Computed values

Formula  System  Theory  Remark  Result
P-doped 2H-WS$_2$ (P63/mmc) with 1.56% of S sites substituted (5.7×10²⁰ cm⁻³)  layered bulk crystal, periodic neutral dopants, pristine r2SCAN+rVV10 cell, no SOC  HSE06 on r2SCAN+rVV10 geometries  not checked against measurements  number of free holes per dopant 1; theoretical band gap of the undoped host 1.576 eV
Al-doped Si (Fd-3m, 3.12 at.% substitutional Al, 1.5×10²¹ cm⁻³)  neutral dopants arranged periodically, fixed undoped r2SCAN cell, without spin-orbit interaction  DFT-r2SCAN  not checked against measurements  number of free holes per dopant 1